Simulation summary

| compound | space group | case | theory | longest Fe bond length in the first coordination shell [Å] | lattice strain perpendicular to the (001) planes [%] |
|---|---|---|---|---|---|
| Fe9CoPt2 intermetallic | C2/m | +4.5% biaxial strain in the (001) plane | GGA-PBEsol | 3.127 | -3.507 |